formula & space group & system & method & result \\
\hline
Zr5Sb3As & P63/mcm, hexagonal & Bi_Sb, substituted fraction x = 1/12 & DFT (PBEsol) & density of states within about 0.4 eV of the Fermi level 0.553 states/eV per atom \\
Ti2RuZn & P4/mmm & - & HSEsol & density of states within about 0.4 eV of the Fermi level 0.306 states/eV per atom \\
Y2Pt9Ag intermetallic & P4/mmm, tetragonal & Ag_Pt^0 (site 4 of 4), 24 atoms/cell & HSE12s & density of states within about 0.4 eV of the Fermi level 0.568 states/eV per atom \\
Hf5Ge3N & P63/mcm, hexagonal & - & DFT (PBEsol) & density of states within about 0.4 eV of the Fermi level 0.389 states/eV per atom \\
auricupride (AuCu3) & - & Mn_Cu, substituted fraction x = 1/24 & DFT (PBEsol) & density of states within about 0.4 eV of the Fermi level 0.330 states/eV per atom; spin polarisation near the Fermi level -9.68 %; net spin moment of the cell 3.901 μB; largest spin moment on one atom 3.750 μB \\
Nb3Ru intermetallic & Fm-3m, cubic & Ti_Nb (next to 8 Nb), substituted fraction x = 1/24 & r²SCAN+D3(BJ)-ATM & density of states within about 0.4 eV of the Fermi level 0.624 states/eV per atom \\
Ca2MnPt4Ga3 intermetallic & P-4m2, tetragonal & Ca_Pt^0 (site 2 of 3), 30 atoms/cell & DFT (PBEsol) & density of states within about 0.4 eV of the Fermi level 0.512 states/eV per atom; spin polarisation near the Fermi level -13.47 %; net spin moment of the cell 11.96 μB; largest spin moment on one atom 3.668 μB \\
Ti2NbZn & I4/mmm & neutral Ti vacancy, 36-atom cell & r2SCAN meta-GGA & density of states within about 0.4 eV of the Fermi level 0.934 states/eV per atom \\
Mg2Ni3Si Laves phase & - & Ni_Si^0, 24 atoms/cell & AM05 & density of states within about 0.4 eV of the Fermi level 0.629 states/eV per atom \\
Ag5Al6 & C2/m & Ge substituting for Al (next to 2 Ag and 10 Al), 1 in 18 & r²SCAN+SOC & density of states within about 0.4 eV of the Fermi level 0.279 states/eV per atom \\
magnesium titanium aluminum sulfide Mg2Ti3AlS8 & R-3m, rhombohedral & Au_Mg, substituted fraction x = 1/4 & DFT (PBEsol) & density of states within about 0.4 eV of the Fermi level 0.517 states/eV per atom; spin polarisation near the Fermi level 22.39 %; net spin moment of the cell 2.613 μB; largest spin moment on one atom 0.348 μB \\
Mg3Ir2RhIn3 & P-62m & - & BLYP & density of states within about 0.4 eV of the Fermi level 0.407 states/eV per atom \\
SrMg7Al5 intermetallic & Cm, monoclinic & Al_Mg^0 (next to 4 Al, 9 Mg and 1 Sr), 26 atoms/cell & DFT (PBEsol) & density of states within about 0.4 eV of the Fermi level 0.403 states/eV per atom \\
Cu3PSe4 & P-43m & I substituting for Se, 1 in 16 & OFR2 & density of states within about 0.4 eV of the Fermi level 0.406 states/eV per atom \\
Ti3ZnAl2 intermetallic & P4/mmm, tetragonal & Pb_Al, substituted fraction x = 1/18 & HSE06 hybrid DFT & density of states within about 0.4 eV of the Fermi level 0.614 states/eV per atom \\
Sr2Cu2ScAlN2 & Imma, orthorhombic & - & DFT (PBEsol) & density of states within about 0.4 eV of the Fermi level 0.261 states/eV per atom; highest zone-centre vibration of the computed cell 760.5 cm⁻¹; energy of mixing from SrCuAlN and SrCuScN in the P4/nmm structure 5.910 meV/atom \\